Compound	System	Method	⁶⁹Ga quadrupolar coupling constant CQ [MHz]	EFG asymmetry parameter η	Spin density integrated over the atom's Voronoi cell [electrons]	s-orbital spin population in the atom's PAW sphere [electrons]	Spin-up minus spin-down p occupation in the atom's PAW sphere [electrons]	d-projected spin magnetization within the atom's PAW sphere [electrons]
GaN	V_Ga–V_N pair, charge +1, spin 1/2, about C1 symmetry, nucleus: Ga with 4 N at 1.93 to 1.96 Å, 1.93 Å from the atom with the most spin	HSE06 hybrid DFT	14.4	0.23	-0.006	-0.006	-0.012	0.008